Formula; Space group; Case; Functional; Remark; Result
SrIrGaO6; P312; (11-20) surface, 10.3 Å film; DFT-PBEsol; doubtful: the gap is so narrow that the bands may be crossed or inverted; theoretical bandgap 0.1 eV
BaGdAuSe3; Cmcm; neutral Au vacancy, 36-atom cell; optPBE-vdW; doubtful; "net μ_spin per cell 41.25 μ_B; maximum local spin moment 6.728 μ_B"